Calculated properties

When cubic CuFeCr4Se4S4 (space group F-43m, no. 216) is calculated with DFT (r2SCAN), the closest Cu–S contact distance is 2.36 angstrom, the closest Fe–Se contact distance is 2.36 angstrom and the closest Cr–S contact distance is 2.39 angstrom. When orthorhombic MgRh3B (space group Imm2, no. 44) is calculated with DFT (r2SCAN), the closest Rh–B contact distance is 2.11 angstrom and the closest Mg–Rh contact distance is 2.73 angstrom. We ran DFT (r2SCAN) on ZrRh3In2 (space group P4/mmm) and found that its closest Rh–In contact distance is 2.79 angstrom and its closest Zr–Rh contact distance is 2.79 angstrom. When rhombohedral Cr3NbS8 (space group R-3m, no. 166) is calculated with DFT (r2SCAN), the closest Cr–S contact distance is 2.37 angstrom and the closest Nb–S contact distance is 2.44 angstrom. When monoclinic Sc5O6 (space group C2/m, no. 12) is calculated with DFT (r2SCAN), the closest Sc–O contact distance is 2.14 angstrom. When orthorhombic ZrCuGe (space group Pnma, no. 62) is calculated with DFT (r2SCAN), the closest Cu–Ge contact distance is 2.41 angstrom and the closest Zr–Ge contact distance is 2.81 angstrom. We ran r²SCAN+rVV10 on monoclinic TlZnInI4 (space group P2_1/m, no. 11) and found that its closest Zn–I contact distance is 2.59 angstrom, its closest Tl–I contact distance is 3.42 angstrom and its closest In–I contact distance is 3.45 angstrom. When orthorhombic ZrVCo2 (space group Pnma, no. 62) is calculated with DFT (r2SCAN), the closest V–Co contact distance is 2.25 angstrom and the closest Zr–Co contact distance is 2.57 angstrom.